{"formula": "clean RuAl(110) slab", "case": "surface Ru atom (bonded to H, 6 Al and 4 Ru, and to C of the adsorbate; 0.1 Å above the adsorbate-free surface's top heavy atom) beside reacted SiMe3(OMe) (split into C3H9OSi (on Al and Ru) and CH3 (on Al and Ru)), adsorbate coverage of 1.00 per nm²", "xc": "PBEsol ΔSCF on r2SCAN+rVV10 geometries", "remark": "its lab check passed, but had no case like this; other products may be lower", "Ru 3d5/2 relative binding energy (substrate line set to zero) [eV]": 0.10}